DFT results

* InGaZnO4 in P2/m, Sn on Ga's site next to a vacancy of O, Ga and Zn ordered in rows, charge +1, on the O site with 2 Ga at 1.88 to 2.15 Å and 2 Zn at 1.97 Å: DFT-r2SCAN (remark: such values missed their lab check) initial-state O 1s core-level binding energy shift relative to the pristine crystal for an atom 2.3 Å from the defect center 0.75 eV, initial-state O 1s core-level binding energy shift relative to the pristine crystal for an atom 2.5 Å from the defect center 0.34 eV, O 1s core-electron binding energy shift ΔCEBE referenced to defect-free bulk (initial-state model, mean of 2 atoms at a distance of 2.6 Å from the defect centre) 0.41 eV, O 1s core-electron binding energy shift ΔCEBE referenced to defect-free bulk (initial-state model, mean of 2 atoms at a distance of 3.0 Å from the defect centre) 0.86 eV, O 1s core-electron binding energy shift ΔCEBE referenced to defect-free bulk (initial-state model, mean of 2 atoms at a distance of 3.2 Å from the defect centre) 0.40 eV, O 1s core-electron binding energy shift ΔCEBE referenced to defect-free bulk (initial-state model, mean of 2 atoms at a distance of 3.4 Å from the defect centre) 0.38 eV
* zinc-blende AlP in F-43m, interstitial Ru: DFT-HSE06 shortest Ru–Al bond length, q = +2 2.53 Å, shortest Ru–Al bond length, q = +1 2.49 Å, shortest Ru–Al bond length, q = 0 2.47 Å, shortest Ru–P bond length, q = -2 2.47 Å
* bare C54-TiSi2(001), N atom (in H7NSi3; bonded to 3 Si, and to Ti of the surface) of reacted trisilylamine (split into H8NSi3 (on Si and Ti) and H (on Si and Ti)), coverage 0.64 per nm²: PBEsol ΔSCF on r2SCAN+rVV10 geometries (remark: its lab check passed, but had no case like this; the thin slab distorts; the surface is metastable, as it has a lower form; other products may be lower) binding energy E_b of the nitrogen 1s level with respect to the Fermi energy after calibration to one experimental line 397.88 eV
* ethylcyclopentadienyl dissociation to cyclo[C(CHCH3)CHCHCHCH] + H (all species adsorbed on Mo(110)): RPBE//rev-vdW-DF2 reaction barrier measured from the adsorbed reactant 0.35 eV
* Si2H6/PtSi(011), Si-terminated, axes b < a < c: rev-vdW-DF2 (remark: this method missed its lab check on binding energies) harmonic ΔG_ads at 200 °C, 10 Pa 0.71 eV, harmonic ΔG_ads at 300 °C, 10 Pa 0.92 eV, harmonic ΔG_ads at 400 °C, 10 Pa 1.13 eV
* gaseous Ir(OAc)⁺, doublet, cation of: (acetato)iridium: ωB97X-D3(BJ) distance between the central Ir atom and a coordinating O atom 1.980 Å, angle subtended at Ir by two O atoms 65 deg
* Bi-doped m-HfO2 (P21/c), 6.25 cat% Bi, with 1.56% compensating O vacancies, stress-free, one quasi-random Hf30Bi2O63 cell: r2SCAN+rVV10 (remark: not checked against measurements) Hill bulk modulus, B_H 169 GPa, modulus of rigidity (Hill average) 97 GPa
* Si-terminated (0001) surface of 4H-SiC with one hydrogen atom adsorbed on each terminal Si, F atom (bonded to Si of the surface; accepting an H bond from F) of reacted XeF2 (split into Xe (with no bond to the surface), HF (with H from the slab, with no bond to the surface) and F (on Si)), coverage 1.02 per nm²: r2SCAN+rVV10 (remark: other products may be lower) length of the F-Si bond to the substrate 1.62 Å, d(H···A) of the H-bond accepted from F 1.79 Å, height relative to the topmost heavy atom of the surface before adsorption 1.6 Å